compound	symmetry	system	functional	calculated band gap [eV]	experiment
Lu2SeO5	No. 39	-	r²SCAN+rVV10	3.2	-
MgAg2SnSe4	No. 82	-	r²SCAN+SOC	0.7	-
Sc3CoAg2	No. 65	-	HISS	0.0	-
cubic K2TeCl6	Fm-3m	on the lattice of Rb2TeCl6	vdW-DF2	2.2	-
InAlAs2	P3m1	-	HSE06	1.4	-
Ba2SBr2	No. 166	with the lattice vectors of Pb2SBr2	GW (G₀W₀@HSE06)	4.8	-
ScCoC2	No. 38	-	HSE06	0.0	-
MgAl10O16	No. 160	-0.8% [1-100] uniaxial strain	r2SCAN	5.6	-
ordered Zn2Si0.5Ge0.5O4	No. 12	-	WC	1.6	-
Mg4IrPtAl2	No. 187	-	LDA	0.0	-
ordered Cd0.6Zn0.4Se0.4Te0.6	No. 160	+4.5% [1-100]/[0001] shear strain	HSE06	1.2	-
WPt4Ir3	No. 139	-	HSE06	0.0	-
HfO2 (hafnium dioxide)	No. 60	under uniaxial strain of +1.5% in the [001] direction, other dimensions fixed	HSE06	6.2	HfO2 (phase not stated): band gap = 5.6 eV (approximate, gate dielectric)
MgHg2Zn2Te5	R3m	R3m order with 36% unlike pairs	HSE12s	1.1	-
C6H4ClNO	No. 4	biaxially strained by -1% in the (100) plane	r²SCAN+D3(BJ)	0.8	-
Co2PtPd	No. 123	spin polarisation off	PBEsol	0.0	-